| Compound | Symmetry | Case | Functional | Remark | Result | experimental value |
|---|---|---|---|---|---|---|
| NbW<sub>3</sub>Te<sub>8</sub> | - | freestanding sheet | PBEsol | - | electronic DOS in a window of about ±0.4 eV centered on the Fermi energy 0.342 states/eV per atom | - |
| Ta<sub>5</sub>Mo<sub>3</sub> | P4/mmm, No. 123 | - | PBEsol | without LO-TO splitting | highest Γ-point phonon frequency 235 cm-1 | - |
| ordered InP<sub>0.5</sub>As<sub>0.5</sub> | Pca2<sub>1</sub>, No. 29 | (1 0 0)-oriented surface, film 7.3 angstroms in thickness | r²SCAN | - | ionization potential (IP) 5.5 eV | - |
| CaHOF | Pmn21 | (100) surface, 8.8 Å film | HSE06 | - | calculated lowest direct bandgap 5.515 eV | - |
| alpha-germanium telluride | - | Co incorporated on the Ge sublattice (CoGe), 1 of 16 replaced | r²SCAN | - | cell parameter a 4.155 Å; lattice parameter c 11.00 Å; average distance from the dopant site to its 6 nearest neighbors 2.954 Å; change in cell volume per atom -2.399 % | - |
| In2Te3 | R-3c | - | HSEsol | - | calculated electronic band gap 0.0 eV | In2Te3 (sphalerite, high-temperature, F-43m): band gap = 1.0 eV (298 K, approximate) |
| In<sub>4</sub>N<sub>3</sub>P | Pm, No. 6 | neutral N vacancy (VN) (site 1 of 3), supercell of 32 atoms | r²SCAN | - | mean outward displacement of first-shell atoms from the defect site -0.006 Å; largest displacement of a host atom 0.518 Å | - |
| La6IrTe2 | P31m | neutral La interstitial, 27-atom cell, from the pure elements | r²SCAN+D3(BJ) | - | formation enthalpy 2.3 eV | - |
| Ag2HgSiSe3Te | Cm | - | PET-OMAD-S (machine-learned potential) | - | formation energy from the elements -0.2 eV per atom | - |
| Sc<sub>2</sub>Co<sub>2</sub>Zn | Immm, No. 71 | (1 0 0)-oriented surface, film 11.8 angstroms in thickness | vdW-DF2 | - | electronic DOS in a window of about ±0.2 eV centered on the Fermi energy 0.741 states/eV per atom | - |
| BaNiCu<sub>2</sub> | R3m, No. 160 | (11-20)-oriented surface, film 10.4 angstroms in thickness | MS0 | doubtful: it includes the strain energy of another functional's geometry | surface energy 0.9 J/m² | - |
| ordered Sn<sub>0.4375</sub>Si<sub>0.5625</sub> | Cm, No. 8 | As incorporated on the Si sublattice (AsSi) (site 3 of 9), 1 of 27 replaced | r²SCAN | doubtful: it includes the strain energy of another functional's geometry | energy of substitution 0.2 eV | - |
| Ti<sub>2</sub>TaNb<sub>8</sub> | - | (001) thin film, slab thickness of about 12 Å, indexed in the ordered cell, Nb atoms nearest the surface replaced with V | PBEsol | - | average nearest-neighbor distance 2.662 Å; thickness between the outermost atoms 10.88 Å; nearest-neighbor distance between a substituted site and the rest of the film 2.466 Å | - |
| Sc<sub>2</sub>GaSn<sub>3</sub> | - | (001) thin film, approximately 8 Å thick, indexed in the unit cell of the ordered structure | MVS | doubtful | electronic DOS in a window of about ±0.2 eV centered on the Fermi energy 0.668 states/eV per atom | - |
| Cd4ZnSSe4 | R3m | (11-20) surface, 8.4 Å film | r²SCAN | - | surface energy 0.4 J/m² | - |
| Pt4AgCu5 | P4/mmm | - | PBEsol | - | B<sub>0</sub> 203 GPa | - |